DFT results

Q: What does DFT-r2SCAN give for TaRuP [Pnma]?
A: The energy of the lowest-lying plasmon is 22.46 eV and the width of the hyperbolic frequency range is 0.00 eV.